Computed values

transition-state theory on rev-vdW-DF2//r2SCAN+rVV10 run on bare Si(100), with buckled dimers (p(2×2)), reaction SiH3(NiPr2) → SiH3* + NiPr2* (dissociative adsorption), 1.18 nm² cell (remark: r2SCAN+rVV10 missed its lab check on barriers; the path was followed in a higher electronic state) finished: lg(k/s⁻¹) for passage over the barrier from the adsorbed state at 100 °C = 8.5, lg(k/s⁻¹) for passage over the barrier from the adsorbed state at 200 °C = 9.3, lg(k/s⁻¹) for passage over the barrier from the adsorbed state at 300 °C = 9.8, lg(k/s⁻¹) for passage over the barrier from the adsorbed state at 400 °C = 10.2
transition-state theory on rev-vdW-DF2//r2SCAN+rVV10 run on α-cristobalite SiO2(101) with 4.9 single silanols per nm², reaction O-Mn(iPr-amd)* + H2O → O-Mn(OH)* + HiPr-amd (co-reactant's ligand exchange; following O-H* + Mn(iPr-amd)2 → O-Mn(iPr-amd)* + HiPr-amd; the grafted Mn is bonded to one O and one OH of the surface; iPr-amd = N,N'-diisopropylacetamidinato), 1.63 nm² cell (remark: r2SCAN+rVV10 missed its lab check on barriers; a higher saddle may lie on the way; a lower path may exist; the products lie above the transition state; the saddle may be that of another motion) finished: common logarithm of the rate constant in s⁻¹ for the adsorbed reactant to cross the barrier at 300 °C = 8.7, common logarithm of the rate constant in s⁻¹ for the adsorbed reactant to cross the barrier at 400 °C = 9.6
transition-state theory on HSE06-D3(BJ)//r2SCAN+rVV10 run on (-111) surface of monoclinic HfO2, hydroxylated with 2.3 terminal and 2.3 bridging OH per nm², reaction O-H* + InCp → O-In* + CpH (first ligand exchange), periodic cell with a 1.31 nm² cross section (remark: r2SCAN+rVV10 missed its lab check on barriers; other bonds change too) finished: lg(k/s⁻¹) for passage over the barrier from the adsorbed state at 300 °C = 7.3, lg(k/s⁻¹) for passage over the barrier from the adsorbed state at 400 °C = 8.2
transition-state theory on rev-vdW-DF2//r2SCAN+rVV10 run on otherwise clean pseudomorphic Si0.5Ge0.5(001)-2×1 on Si (−2.0% in-plane strain), reaction BCl* → B* + Cl* (decomposition of an adsorbed fragment; the group's Cl moves to a surface Si atom that is two bonds from its site) bridging the two atoms of one dimer (Si and Si), 2.36 nm² slab cell (remark: r2SCAN+rVV10 missed its lab check on barriers; may be too high, as neighbouring dimers tilt alike at a saddle; one random arrangement of the alloy) finished: common logarithm of the reaction rate constant over the barrier (s⁻¹) at T = 400 °C = 5.5, common logarithm of the reaction rate constant over the barrier (s⁻¹) at T = 600 °C = 7.1, common logarithm of the reaction rate constant over the barrier (s⁻¹) at T = 800 °C = 8.1, common logarithm of the reaction rate constant over the barrier (s⁻¹) at T = 1000 °C = 8.8
transition-state theory on r2SCAN+rVV10 run on bare (110) facet of InP, etch step Cl2(g) → Cl (on 1 In and 1 P) + Cl (on 1 In), with the surface's In-P parted (Cl2 breaking its Cl-Cl bond), lateral cell area of 1.47 nm² (remark: not checked against measurements) finished: lg(k/s⁻¹) at 25 °C, reactant already adsorbed = 11.5, lg(k/s⁻¹) at 250 °C, reactant already adsorbed = 11.9, lg(k/s⁻¹) at 600 °C, reactant already adsorbed = 12.2
transition-state theory on HSE06-D3(BJ)//r2SCAN+rVV10 with a ωB97M-V cluster correction run on (0001)-oriented β-Si3N4 covered by NH2 and NH species at respective areal densities of 6.0 and 6.0 per nm², etch step (*N)2(*NH)SiF + HF(g) + H2O(g) → (*N)2SiF2···*NH2 + H2O(g) (HF adding across the Si-N back bond (to *NH), with H2O as the proton's relay; biaxially strained by -2%), periodic slab with a lateral area of 1.44 nm² (remark: r2SCAN+rVV10 missed its lab check on barriers; other bonds change too; the products lie above the transition state; this method's largest rise lies between other states) finished: log10 of the rate constant in s⁻¹ for passage from the adsorbed state through the TS at 25 °C = -12.0, log10 of the rate constant in s⁻¹ for passage from the adsorbed state through the TS at 250 °C = -1.6, log10 of the rate constant in s⁻¹ for passage from the adsorbed state through the TS at 600 °C = 3.9
transition-state theory on r2SCAN+rVV10 run on otherwise clean InAs(110), reaction Ga(C2H5)2* → GaC2H5* + H* + C2H4(g) (β-hydride elimination; the group's β H atom goes to a surface In atom that is bonded to its site) at two bonded surface atoms (In-H and As-Ga(C2H5)2), 1.57 nm² cell (remark: not checked against measurements) finished: common logarithm of the reaction rate constant over the barrier (s⁻¹) at T = 400 °C = 0.5, common logarithm of the reaction rate constant over the barrier (s⁻¹) at T = 550 °C = 2.7, common logarithm of the reaction rate constant over the barrier (s⁻¹) at T = 700 °C = 4.3
transition-state theory on r2SCAN+rVV10 run on hydroxylated bixbyite In2O3(111) with 3.4 bridging OH/nm², reaction O-H* + Ti(NMe2)4 → O-Ti(NMe2)3* + HNMe2 (first ligand exchange), 1.78 nm² slab cell (remark: this method missed its lab check on barriers; a barrierless path may exist; a lower path may exist; other bonds change too) finished: common logarithm of the rate constant in s⁻¹ for the adsorbed reactant to cross the barrier at 100 °C = 8.1, common logarithm of the rate constant in s⁻¹ for the adsorbed reactant to cross the barrier at 200 °C = 9.1, common logarithm of the rate constant in s⁻¹ for the adsorbed reactant to cross the barrier at 300 °C = 9.8, common logarithm of the rate constant in s⁻¹ for the adsorbed reactant to cross the barrier at 400 °C = 10.2
transition-state theory on HSE06-D3(BJ)//r2SCAN+rVV10 run on Ge(100)-p(2×2) with tilted dimers and no adsorbates, reaction SiCl3* → SiCl2* + Cl* (further dissociation; following Si2Cl6 → SiCl3* + SiCl3*; the grafted Si is bonded to one Ge of the surface; SiCl3 = trichlorosilyl), 1.28 nm² slab cell (remark: not checked against measurements; the saddle may be that of another motion) finished: common logarithm of the reaction rate constant over the barrier (s⁻¹) at T = 100 °C = -2.4, common logarithm of the reaction rate constant over the barrier (s⁻¹) at T = 200 °C = 1.0, common logarithm of the reaction rate constant over the barrier (s⁻¹) at T = 300 °C = 3.1, common logarithm of the reaction rate constant over the barrier (s⁻¹) at T = 400 °C = 4.7